crystal, symmetry, case, method, remark, calculated band gap [eV], experiment
ScCuIn, P63/mmc, -, HISS, -, 0.0, -
Ta2Mo3, "R-3m, rhombohedral", "(0001) surface, 13.9 Å film", r2SCAN+SOC, -, 0.0, -
Cd2OS, "I-42d, tetragonal", -, DFT-LDA, doubtful: the gap is so narrow that the bands may be crossed or inverted, 0.0, -
TeAsCl, P63mc, -, r2SCAN+D3(BJ), -, 1.3, -
HfTi3Cu2, "P4mm, tetragonal", -, hybrid DFT (HSE06), -, 0.0, -
γ-MnO2, "C2/m, monoclinic", "(001) surface, 19.6 Å film", hybrid DFT (HSE06), not the ground state, 1.6, "bulk MnO2 (β): band gap 0.26 eV (thermal gap from intrinsic conduction, intrinsic conductivity vs temperature)"
TiAlMo12, "P2/m, monoclinic", -, mBEEF, -, 0.0, -
SnPt2Se6, P-31m, "sheet, 2 layers", HSEsol, -, 1.9, -
MnFe3PtPd, Pmm2, "(110) surface, 4.3 Å film", DFT (r2SCAN), -, 0.0, -
MnFe2Ni3, Amm2, "(110) surface, 7.4 Å film", hybrid DFT (HSE06), -, 0.0, -
BaCu2GaS4, "I-42m, tetragonal", -, r2SCAN+D3(BJ)-ATM+SOC, -, 0.0, -
Ti3Cu2, "I4/mmm, tetragonal", "(110) surface, 4.3 Å film", HISS, -, 0.0, -
Cs2AgBiI6, Fm-3m, -, MS2, -, 0.8, -
L12 Fe3Ni, -, "(111) surface, 8.0 Å film", DFT (r2SCAN), -, 0.0, -
Hf4SiP, "P4/mcc, tetragonal", "(101) surface, 6.0 Å film", MVS, -, 0.0, -
Li2BaCd2Ge2, "R-3m, rhombohedral", -, DFT (r2SCAN), -, 0.0, -
NiWP2, "P6_3/mmc, hexagonal", "(10-10) surface, 8.6 Å film", r2SCAN+rVV10, -, 0.0, -
PtSnS, Pca21, "(100) surface, 15.3 Å film", HSE12, -, 0.6, -
Er4Co4BC3, "Fmmm, orthorhombic", -, hybrid DFT (HSE06), -, 0.0, -
La2Ni2AsP, "P-6m2, hexagonal", -, PBEsol+DMFT, -, 0.0, -
NaLiBeGeSe4, "I-4, tetragonal", -, hybrid DFT (HSE06), -, 3.1, -
Ta2VFe, "Fm-3m, cubic", "(110) surface, 6.5 Å film", HISS, -, 0.0, -
Hf4SeSTe6, P3m1, -, DFT (PBEsol), -, 0.0, -
Cu2In2Sb, "C2/m, monoclinic", "(100) surface, 12.8 Å film", DFT (r2SCAN), -, 0.0, -
Ca4SO3Cl4, C2, -, HSE06+D3, -, 3.8, -
BaMgAg, -, "(001) surface slab, about 9 Å thick (on the ordered crystal's own axes), with Eu for the outermost Ba", hybrid DFT (HSE06), -, 0.0, -
Th2Al2C3, Pnnm, "(010) surface, 11.5 Å film", r2SCAN+SOC, -, 0.0, -
Ti2CoNiSi2, "Pmc2_1, orthorhombic", "(010) surface, 20.7 Å film", HISS, -, 0.0, -
Y3PtIn3Sn2, -, "(10-10) film, about 13 Å thick (on the ordered crystal's own axes), with Pb for the outermost Sn", hybrid DFT (HSE06), -, 0.0, -
Zr3TiTe8, R-3m, "sheet, 2 layers", rVV10, -, 0.0, -
ScTiPt, "P-62m, hexagonal", -, PBEsol+DMFT, -, 0.0, -
BeZn2S3, "Imm2, orthorhombic", "(010) surface, 21.9 Å film", hybrid DFT (HSE06), -, 4.0, -